Simulation summary

With PBEsol, we obtain for Ag3Cu2Mg3 in #189 a heat of formation of -0.10 eV atom⁻¹.
With G0W0+BSE, we obtain for Be2SbN3 in #36 an index of refraction at 589 nm (excitons included) of 2.447.
With r²SCAN, we obtain for AlInCuLiTe3S in #1 a volume per atom of 27.3 Å^3/atom.
Calculations on ordered YHf0.5Ti0.5NO2 in #5 with r2SCAN+D3(BJ) yield a mean clamped-ion dielectric constant of 6.020 and a long-wavelength refractive index n∞ averaged over polarisation directions of 2.454.
Calculations on TlCoSi in #11 with PBEsol yield a heat of formation of -0.06 eV atom⁻¹.
With PBEsol, we obtain for CdLi2GeSe2S2 in #1 a directional harmonic mean hole mass ⟨1/mh*⟩⁻¹ of 0.564 m_0, an arithmetic mean of the Voigt and Reuss shear moduli of 14.73 GPa, an isotropic Young's modulus in the Voigt–Reuss–Hill (VRH) scheme of 39.08 GPa, a VRH Poisson's ratio of 0.326 and a polycrystalline longitudinal elastic wave velocity vl of 3.852 km/s.
With HSE06, we obtain for CaNa2Cl4 in #12 a Debye temperature from elastic constants of 203.5 K.
With rVV10, we obtain for ordered BiSI0.25Cl0.75 in #156 an arithmetic mean of the Voigt and Reuss shear moduli of 11.87 GPa, an isotropic Young's modulus in the Voigt–Reuss–Hill (VRH) scheme of 30.50 GPa, a C11 of 60.32 GPa, a C12 of 20.58 GPa, a C13 of 13.15 GPa and a C33 of 23.63 GPa.